compound  symmetry  method  result
Ba2IrPt3Ge4  P-4m2  r²SCAN  plasma frequency 3.75 eV; rms Fermi velocity 4.86 ×10⁵ m/s; resistivity times mean free path 18.0 ×10⁻¹⁶ Ω m²; lowest plasma frequency 1.55 eV; highest plasma frequency 4.46 eV; resistivity times mean free path along best axis 12.8 ×10⁻¹⁶ Ω m²
Ag2Al4Zn3  #156  r²SCAN  plasma frequency 6.84 eV; rms Fermi velocity 9.92 ×10⁵ m/s; resistivity times mean free path 11.3 ×10⁻¹⁶ Ω m²; lowest plasma frequency 6.28 eV; highest plasma frequency 7.11 eV; resistivity times mean free path along best axis 9.97 ×10⁻¹⁶ Ω m²
Au2ScZn2  #11  r²SCAN  plasma frequency 4.45 eV; rms Fermi velocity 6.48 ×10⁵ m/s; resistivity times mean free path 17.4 ×10⁻¹⁶ Ω m²; lowest plasma frequency 3.27 eV; highest plasma frequency 5.14 eV; resistivity times mean free path along best axis 14.4 ×10⁻¹⁶ Ω m²
Mg5HfRh6  Cmmm  r²SCAN  plasma frequency 5.22 eV; rms Fermi velocity 6.41 ×10⁵ m/s; resistivity times mean free path 12.0 ×10⁻¹⁶ Ω m²; lowest plasma frequency 4.95 eV; highest plasma frequency 5.55 eV; resistivity times mean free path along best axis 11.0 ×10⁻¹⁶ Ω m²
La2Ni2In  P4/mbm  r²SCAN  plasma frequency 3.63 eV; rms Fermi velocity 4.05 ×10⁵ m/s; resistivity times mean free path 16.0 ×10⁻¹⁶ Ω m²; lowest plasma frequency 3.37 eV; highest plasma frequency 4.11 eV; resistivity times mean free path along best axis 13.1 ×10⁻¹⁶ Ω m²
MgNiSrZn2  #44  r²SCAN  plasma frequency 5.12 eV; rms Fermi velocity 6.26 ×10⁵ m/s; resistivity times mean free path 12.9 ×10⁻¹⁶ Ω m²; lowest plasma frequency 4.65 eV; highest plasma frequency 5.54 eV; resistivity times mean free path along best axis 10.7 ×10⁻¹⁶ Ω m²
Ag4CaSb2  #166  r²SCAN  plasma frequency 2.56 eV; rms Fermi velocity 6.53 ×10⁵ m/s; resistivity times mean free path 52.2 ×10⁻¹⁶ Ω m²; lowest plasma frequency 2.47 eV; highest plasma frequency 2.61 eV; resistivity times mean free path along best axis 50.9 ×10⁻¹⁶ Ω m²
TiMoPt2  P4/mmm  r²SCAN  plasma frequency 5.58 eV; rms Fermi velocity 6.00 ×10⁵ m/s; resistivity times mean free path 9.89 ×10⁻¹⁶ Ω m²; lowest plasma frequency 5.26 eV; highest plasma frequency 6.19 eV; resistivity times mean free path along best axis 8.83 ×10⁻¹⁶ Ω m²
CrGaMn2  #123  r²SCAN  plasma frequency 4.23 eV; rms Fermi velocity 4.39 ×10⁵ m/s; resistivity times mean free path 13.3 ×10⁻¹⁶ Ω m²; lowest plasma frequency 3.41 eV; highest plasma frequency 4.58 eV; resistivity times mean free path along best axis 12.2 ×10⁻¹⁶ Ω m²
PSc2Se  #166  r²SCAN  plasma frequency 4.38 eV; rms Fermi velocity 5.99 ×10⁵ m/s; resistivity times mean free path 16.0 ×10⁻¹⁶ Ω m²; lowest plasma frequency 3.45 eV; highest plasma frequency 4.77 eV; resistivity times mean free path along best axis 13.6 ×10⁻¹⁶ Ω m²
Y2PdAg  P4/mmm  r²SCAN  plasma frequency 5.77 eV; rms Fermi velocity 6.31 ×10⁵ m/s; resistivity times mean free path 9.66 ×10⁻¹⁶ Ω m²; lowest plasma frequency 5.69 eV; highest plasma frequency 5.81 eV; resistivity times mean free path along best axis 9.50 ×10⁻¹⁶ Ω m²
YCu4In8  I4/mmm  r²SCAN  plasma frequency 5.06 eV; rms Fermi velocity 7.96 ×10⁵ m/s; resistivity times mean free path 16.0 ×10⁻¹⁶ Ω m²; lowest plasma frequency 5.03 eV; highest plasma frequency 5.07 eV; resistivity times mean free path along best axis 15.8 ×10⁻¹⁶ Ω m²
GaIn3Pt  #12  r²SCAN  plasma frequency 5.36 eV; rms Fermi velocity 8.38 ×10⁵ m/s; resistivity times mean free path 15.2 ×10⁻¹⁶ Ω m²; lowest plasma frequency 4.85 eV; highest plasma frequency 5.93 eV; resistivity times mean free path along best axis 12.7 ×10⁻¹⁶ Ω m²
BaF6Sc  #166  r²SCAN  plasma frequency 1.10 eV; rms Fermi velocity 1.08 ×10⁵ m/s; resistivity times mean free path 51.8 ×10⁻¹⁶ Ω m²; lowest plasma frequency 0.37 eV; highest plasma frequency 1.32 eV; resistivity times mean free path along best axis 36.7 ×10⁻¹⁶ Ω m²
Sc2Ir3Al9  Cmcm  r²SCAN  plasma frequency 3.38 eV; rms Fermi velocity 4.59 ×10⁵ m/s; resistivity times mean free path 21.2 ×10⁻¹⁶ Ω m²; lowest plasma frequency 2.47 eV; highest plasma frequency 3.82 eV; resistivity times mean free path along best axis 17.0 ×10⁻¹⁶ Ω m²
Co2MnS4  #91  r²SCAN  plasma frequency 1.65 eV; rms Fermi velocity 2.29 ×10⁵ m/s; resistivity times mean free path 45.2 ×10⁻¹⁶ Ω m²; lowest plasma frequency 1.63 eV; highest plasma frequency 1.70 eV; resistivity times mean free path along best axis 41.4 ×10⁻¹⁶ Ω m²
CuZn5Zr  #123  r²SCAN  plasma frequency 5.13 eV; rms Fermi velocity 6.18 ×10⁵ m/s; resistivity times mean free path 12.5 ×10⁻¹⁶ Ω m²; lowest plasma frequency 4.96 eV; highest plasma frequency 5.21 eV; resistivity times mean free path along best axis 12.3 ×10⁻¹⁶ Ω m²
MnNiRhGa  F-43m  r²SCAN  plasma frequency 5.63 eV; rms Fermi velocity 7.65 ×10⁵ m/s; resistivity times mean free path 12.8 ×10⁻¹⁶ Ω m²; spin polarisation of current 89 %
KO25P6Si2Ti3  #163  r2SCAN+U  plasma frequency 0.16 eV; rms Fermi velocity 0.19 ×10⁵ m/s; resistivity times mean free path 418 ×10⁻¹⁶ Ω m²; lowest plasma frequency 0.09 eV; highest plasma frequency 0.25 eV; resistivity times mean free path along best axis 206 ×10⁻¹⁶ Ω m²
B2CoHf2  #127  r²SCAN  plasma frequency 3.25 eV; rms Fermi velocity 4.03 ×10⁵ m/s; resistivity times mean free path 20.5 ×10⁻¹⁶ Ω m²; lowest plasma frequency 3.20 eV; highest plasma frequency 3.35 eV; resistivity times mean free path along best axis 17.1 ×10⁻¹⁶ Ω m²
Au2La2Pt  #12  r²SCAN  plasma frequency 3.08 eV; rms Fermi velocity 4.14 ×10⁵ m/s; resistivity times mean free path 23.2 ×10⁻¹⁶ Ω m²; lowest plasma frequency 2.56 eV; highest plasma frequency 3.63 eV; resistivity times mean free path along best axis 16.7 ×10⁻¹⁶ Ω m²
AgBa3In2  #65  r²SCAN  plasma frequency 3.50 eV; rms Fermi velocity 5.91 ×10⁵ m/s; resistivity times mean free path 24.4 ×10⁻¹⁶ Ω m²; lowest plasma frequency 2.55 eV; highest plasma frequency 4.16 eV; resistivity times mean free path along best axis 16.8 ×10⁻¹⁶ Ω m²
AlPd2Sc  #194  r²SCAN  plasma frequency 4.96 eV; rms Fermi velocity 4.87 ×10⁵ m/s; resistivity times mean free path 10.8 ×10⁻¹⁶ Ω m²; lowest plasma frequency 3.92 eV; highest plasma frequency 5.41 eV; resistivity times mean free path along best axis 9.32 ×10⁻¹⁶ Ω m²
AuCRhY2  #123  r²SCAN  plasma frequency 3.83 eV; rms Fermi velocity 6.44 ×10⁵ m/s; resistivity times mean free path 22.2 ×10⁻¹⁶ Ω m²; lowest plasma frequency 3.60 eV; highest plasma frequency 3.94 eV; resistivity times mean free path along best axis 21.8 ×10⁻¹⁶ Ω m²
AuSb  #194  r²SCAN  plasma frequency 7.91 eV; rms Fermi velocity 11.7 ×10⁵ m/s; resistivity times mean free path 9.63 ×10⁻¹⁶ Ω m²; lowest plasma frequency 7.71 eV; highest plasma frequency 8.28 eV; resistivity times mean free path along best axis 8.68 ×10⁻¹⁶ Ω m²
La4Ge2N  Cmce  r²SCAN  plasma frequency 2.21 eV; rms Fermi velocity 2.97 ×10⁵ m/s; resistivity times mean free path 32.1 ×10⁻¹⁶ Ω m²; lowest plasma frequency 2.00 eV; highest plasma frequency 2.42 eV; resistivity times mean free path along best axis 25.7 ×10⁻¹⁶ Ω m²
Ag4Au4In  #139  r²SCAN  plasma frequency 7.48 eV; rms Fermi velocity 11.8 ×10⁵ m/s; resistivity times mean free path 10.7 ×10⁻¹⁶ Ω m²; lowest plasma frequency 7.46 eV; highest plasma frequency 7.51 eV; resistivity times mean free path along best axis 10.6 ×10⁻¹⁶ Ω m²
BaIrP  Cmce  r²SCAN  plasma frequency 1.80 eV; rms Fermi velocity 3.11 ×10⁵ m/s; resistivity times mean free path 50.0 ×10⁻¹⁶ Ω m²; lowest plasma frequency 1.32 eV; highest plasma frequency 2.01 eV; resistivity times mean free path along best axis 40.8 ×10⁻¹⁶ Ω m²
Al3Ba4Ga  #25  r²SCAN  plasma frequency 2.34 eV; rms Fermi velocity 3.14 ×10⁵ m/s; resistivity times mean free path 30.7 ×10⁻¹⁶ Ω m²; lowest plasma frequency 1.59 eV; highest plasma frequency 3.18 eV; resistivity times mean free path along best axis 18.2 ×10⁻¹⁶ Ω m²
CaZn5Zr4  #123  r²SCAN  plasma frequency 2.24 eV; rms Fermi velocity 3.94 ×10⁵ m/s; resistivity times mean free path 40.1 ×10⁻¹⁶ Ω m²; lowest plasma frequency 1.04 eV; highest plasma frequency 2.64 eV; resistivity times mean free path along best axis 29.1 ×10⁻¹⁶ Ω m²
Sr2Rh4SnGe3  P-4m2  r²SCAN  plasma frequency 3.54 eV; rms Fermi velocity 4.58 ×10⁵ m/s; resistivity times mean free path 19.3 ×10⁻¹⁶ Ω m²; lowest plasma frequency 2.01 eV; highest plasma frequency 4.10 eV; resistivity times mean free path along best axis 14.4 ×10⁻¹⁶ Ω m²
Au3Sb2  #15  r²SCAN  plasma frequency 4.06 eV; rms Fermi velocity 6.35 ×10⁵ m/s; resistivity times mean free path 20.3 ×10⁻¹⁶ Ω m²; lowest plasma frequency 3.72 eV; highest plasma frequency 4.26 eV; resistivity times mean free path along best axis 18.2 ×10⁻¹⁶ Ω m²